We ran PBEsol ΔSCF on r2SCAN geometries on As on Si's site next to a vacancy of C in 4H-SiC (P63mc) (4H polytype, charge +1, on the C site with 4 Si at 1.88 to 1.90 Å and the Si site with 4 C at 1.89 to 1.90 Å, atom: C with 3 Si at 1.86 to 1.88 Å and 1 As at 1.97 Å, 2.0 Å from the defect) (remark: such values missed their lab check) and found that its ΔE_B(C 1s) relative to the same site in the perfect lattice is 0.54 eV and its C 1s core-level shift with respect to the site-averaged pristine bulk value is 0.56 eV.
We ran RPBE ΔSCF on r2SCAN+rVV10 geometries on a C atom (in C8H13Pt; bonded to 3 H and Pt; C-Pt 2.07 Å) of reacted Pt(MeCp)Me3 (split into C8H13Pt (on Si) and CH3 (on Si)) on clean NiSi(010) surface (indexed in Pnma with b as the shortest axis) (at a coverage of 0.89/nm²) (remark: not checked against measurements; the thin slab distorts; the surface is metastable, as it has a lower form; other products may be lower) and found that its ΔBE(C 1s) vs. C bonded to 3 H and Pt in MeCpPtMe3(g), after adding the work function Φ of the adsorbate-free surface is -0.72 eV.
When a C atom (bonded to H, C and N; one of 2 alike) of intact adsorbed 1,3-dimethylimidazol-2-ylidene on dried amorphous SiO2 surface with strained, exposed Si and a free OH density of 1.4 nm⁻² (at a coverage of 0.69/nm²) is calculated with HSE06 ΔSCF on r2SCAN+rVV10 geometries (remark: not checked against measurements; one small patch, and a learned potential made the glass; the surface is metastable, as it has a lower form), the core-level C 1s binding-energy shift (relative to C bonded to H, C and N in gaseous IMe) is 1.50 eV.
When a C atom (in C9H15Pt; bonded to 2 H and C, and to Ir of the surface) of the adsorbed product of the step Pt(MeCp)Me3 → C9H15Pt* + H* (Pt(MeCp)Me3 dissociates at a C-H bond of the ring's methyl) on adsorbate-free Ir (111) facet (at a coverage of 0.98/nm²) is calculated with PBEsol ΔSCF on r2SCAN+rVV10 geometries (remark: not checked against measurements; the product may have lower forms), the core-level C 1s binding-energy shift (relative to C bonded to 3 H and C in gaseous Pt(MeCp)Me3, after adding the adsorbate-free surface's work function) is -1.29 eV.
We ran PBEsol ΔSCF on r2SCAN+rVV10 geometries on a C atom (in C9H24HfN3; bonded to 2 H, N and C; one of 3 alike) of the adsorbed product of the step Si-H* + Hf(NEtMe)4 → Si-Hf(NEtMe)3* + HNEtMe on Si(111) surface with each outermost Si atom capped by one H atom (at a coverage of 0.87/nm²) (remark: not checked against measurements; the product may have lower forms) and found that its C 1s binding energy shift relative to C bonded to 2 H, N and C in gas-phase Hf(NEtMe)4 is 0.04 eV.
When a C atom (in C6H5S; bonded to H and 2 C, and to Mo of the surface; C-C 1.43 to 1.46 Å, C-surface Mo 2.23 Å; one of 2 alike) of reacted PhSH (split into C6H5S (on Mo) and H (on Mo)) on adsorbate-free Mo (110) facet (at a coverage of 0.89/nm²) is calculated with RPBE ΔSCF on r2SCAN+rVV10 geometries (remark: not checked against measurements; other products may be lower), the core-level C 1s binding-energy shift (relative to C bonded to H and 2 C in gaseous PhSH, 1.39 and 1.39 Å from its heavy neighbours, after adding the adsorbate-free surface's work function) is -1.78 eV.
We ran HSE06 ΔSCF on r2SCAN+rVV10 geometries on a C atom (bonded to H, O and 2 C) of intact adsorbed AlMe2(OiPr) on NH2/NH-terminated a-Si3N4 (4.3 NH2 nm⁻², 4.3 NH nm⁻²) (at a coverage of 0.86/nm²) (remark: not checked against measurements; one small patch, and a learned potential made the glass; the surface is metastable, as it has a lower form) and found that its C 1s CLS (zero at C attached to H, O and 2 C in gas-phase Me2AlOiPr) is -1.73 eV.
When a C atom (in C9H15Pt; bonded to 3 C and Pt, and to Ru of the surface) of the adsorbed product of the step Pt(MeCp)Me3 → C9H15Pt* + H* (Pt(MeCp)Me3 dissociates at a C-H bond of the ring's methyl) on Ru(0001)-p(2×2)-O (θ = 1/4, hcp sites) (at a coverage of 0.99/nm²) is calculated with r2SCAN ΔSCF on r2SCAN+rVV10 geometries (remark: not checked against measurements; the product may have lower forms), the core-level C 1s binding-energy shift (relative to C bonded to 3 C and Pt in gaseous Pt(MeCp)Me3, after adding the adsorbate-free surface's work function) is -0.55 eV, the initial-state part of the C 1s shift (relative to C bonded to 3 C and Pt in gaseous Pt(MeCp)Me3, after adding the adsorbate-free surface's work function) is 1.48 eV and the final-state (screening) part of the C 1s shift (relative to C bonded to 3 C and Pt in gaseous Pt(MeCp)Me3, after adding the adsorbate-free surface's work function) is -2.03 eV.
We ran PBEsol ΔSCF on r2SCAN+rVV10 geometries on a C atom (bonded to H, N and 2 C; one of 2 alike) of intact adsorbed SiH3(NiPr2) on bare, unpassivated (110) RuAl (at a coverage of 1.00/nm²) (remark: not checked against measurements; at best metastable, as a reacted form is lower) and found that its core-level C 1s binding-energy shift (relative to C bonded to H, N and 2 C in gaseous SiH3(NiPr2), after adding the adsorbate-free surface's work function) is -0.78 eV.
When a C atom (bonded to 2 H, C and Ga, and to Hf of the surface) of intact adsorbed GaEt3 on HfO2(-111) (monoclinic, hydroxylated, 2.3 terminal OH nm⁻² + 2.3 bridging OH nm⁻²) (at a coverage of 0.76/nm²) is calculated with r2SCAN ΔSCF on r2SCAN+rVV10 geometries (remark: not checked against measurements), the core-level C 1s binding-energy shift (relative to C bonded to 2 H, C and Ga in gaseous GaEt3) is -1.20 eV, the initial-state part of the C 1s shift (relative to C bonded to 2 H, C and Ga in gaseous GaEt3) is 0.06 eV and the final-state (screening) part of the C 1s shift (relative to C bonded to 2 H, C and Ga in gaseous GaEt3) is -1.26 eV.
When a C atom (in CH3Cl2Si; bonded to 3 H and Si) of reacted SiMeCl3 (split into CH3Cl2Si (on O) and Cl (with no bond to the surface)) on non-crystalline Al2O3 carrying 7.2 OH per nm² of surface (at a coverage of 0.90/nm²) is calculated with r2SCAN ΔSCF on r2SCAN+rVV10 geometries (remark: not checked against measurements; one small patch, and a learned potential made the glass; the surface is metastable, as it has a lower form; other products may be lower), the core-level C 1s binding-energy shift (relative to C bonded to 3 H and Si in gaseous SiMeCl3) is -1.32 eV, the initial-state part of the C 1s shift (relative to C bonded to 3 H and Si in gaseous SiMeCl3) is -0.52 eV and the final-state (screening) part of the C 1s shift (relative to C bonded to 3 H and Si in gaseous SiMeCl3) is -0.80 eV.
When a C atom (in CH3Al; bonded to 3 H and Al) of reacted AlMe3 (split into CH3Al (on Co) and 2 × CH3 (on Co)) on bare Co(0001) (coverage 1.19 per nm²) is calculated with PBEsol ΔSCF on r2SCAN+rVV10 geometries (remark: not checked against measurements; other products may be lower; the hole is probably overscreened in this small cell), the C 1s binding energy shift relative to C bonded to 3 H and Al in gas-phase trimethylaluminum, with the work function of the adsorbate-free surface added is -0.59 eV.
When a C atom (bonded to 2 O and C) of intact adsorbed EtCOOH on adsorbate-free Rh (111) facet (at a coverage of 1.01/nm²) is calculated with RPBE ΔSCF on r2SCAN+rVV10 geometries (remark: not checked against measurements), the ΔBE (C 1s, adsorbate-free surface WF added) vs. C bonded to 2 O and C in EtCOOH gas is -2.33 eV.
When a C atom (bonded to 3 Si at 1.79 to 1.80 Å; 2.0 Å from the defect's centre; 5.9 Å into the 4H-SiC from the interface at the C face (000-1) of 4H-SiC) at a Si vacancy (charge -2; spin moment 2 μB; 3.9 Å into the 4H-SiC from the interface at the C face (000-1) of 4H-SiC) in a stack of SiO2 on the polar faces of 4H-SiC (model 4) is calculated with PBEsol ΔSCF on HSE06 geometries (remark: atoms' shifts narrowly missed their lab check; one small model of the interface; the mean of any spin-split line), the C 1s XPS chemical shift from the mean binding energy in the defect-free 4H-SiC interior is -2.31 eV.
We ran r2SCAN ΔSCF on r2SCAN+rVV10 geometries on a C atom (bonded to O and 2 C, and to Si of the surface) of intact adsorbed hexafluoroacetylacetone (enol) on clean CoSi2(111) with the surface stacking sequence Si/Co/Si (at a coverage of 0.91/nm²) (remark: not checked against measurements) and found that its core-level C 1s binding-energy shift (relative to C bonded to O and 2 C in gaseous Hhfac, 1.31, 1.36 and 1.52 Å from its heavy neighbours, after adding the adsorbate-free surface's work function) is -3.51 eV, its initial-state part of the C 1s shift (relative to C bonded to O and 2 C in gaseous Hhfac, 1.31, 1.36 and 1.52 Å from its heavy neighbours, after adding the adsorbate-free surface's work function) is -0.81 eV and its final-state (screening) part of the C 1s shift (relative to C bonded to O and 2 C in gaseous Hhfac, 1.31, 1.36 and 1.52 Å from its heavy neighbours, after adding the adsorbate-free surface's work function) is -2.70 eV.